{"compound": "hexagonal InGaO₃", "space_group": "#194", "method": "r2SCAN+rVV10, without spin-orbit coupling, over all directions", "electron effective mass [m₀]": 0.23}
{"compound": "NiSnSe", "space_group": "#198", "method": "r2SCAN", "heat of formation [eV/atom]": -0.3}
{"compound": "NaAgCl₄", "space_group": "#14", "method": "DD-RSH-CAM with spin-orbit coupling", "calculated smallest vertical gap relative to the band gap E_g, both from DD-RSH-CAM [eV]": 0.07}
{"compound": "Ba₄VN₄", "space_group": "#2", "method": "HSE06", "calculated band gap E_g [eV]": 0.4}
{"compound": "Na₃Ba₃Au₂", "space_group": "#189", "method": "r2SCAN", "cell volume per atom [Å³/atom]": 37}
{"compound": "Sc₁₅MnC₈", "space_group": "#156", "method": "r2SCAN", "magnetic moment per atom [Bohr magnetons per atom]": 0.2}
{"compound": "Na₂CeCu₂Te₄", "space_group": "#12", "method": "r2SCAN+rVV10", "cell volume per atom [Å³/atom]": 27}
{"compound": "Zr6AuBi2", "space_group": "P-62m", "system": "(21-30) surface", "method": "r2SCAN", "E_surf [J m⁻²]": 1.5}
{"compound": "Ni₂PtSn₄", "space_group": "#166", "method": "r2SCAN+rVV10", "bulk modulus K [GPa]": 122}
{"compound": "hexagonal Rb₃Bi", "system": "(10-10) surface", "method": "RPBE", "remark": "relaxed again to a volume 16% larger than its try's", "RPBE adsorption energy of N [eV]": 2.45}
{"compound": "MnRh₃", "space_group": "#221", "system": "(111) surface", "method": "r2SCAN+rVV10", "E_surf [J m⁻²]": 2.4}
{"compound": "MnCoAl₂", "space_group": "#139", "system": "(100) surface", "method": "r2SCAN", "E_surf [J m⁻²]": 1.9}